DFT results

crystal	case	functional	remark	ground-state Bader charge of Rh [e]	Bader charge of Rh with the core hole (hole charge included) [e]
bare Rh(111)	surface Rh atom (bonded to 9 Rh, and to Co of the adsorbate; level with the adsorbate-free surface's top heavy atom) beside reacted Co(CO)3(NO) (split into C2CoNO3 (on Rh) and CO (on Rh)), coverage 1.01 per nm²	r2SCAN on r2SCAN+rVV10 geometries	other products may be lower	-0.10	-0.21